Computed values

compound; symmetry; system; theory; Bader charge of Nb in the lowest-energy configuration [e]; magnetic moment of Nb in the lowest-energy state [μ_B]; ΔV_rel (ground state) [Å³]; minimum Nb-Al distance in the ground state [Å]; minimum Nb-Ti distance in the ground state [Å]
tetragonal Al₃Ti; I4/mmm, #139; vacancy-mediated migration of Nb, starting from Nb_Al + V_Al, lowest-energy pair with Nb moved to the Ti site; r²SCAN; -0.34; 0.06; 1.2; 2.66; 2.76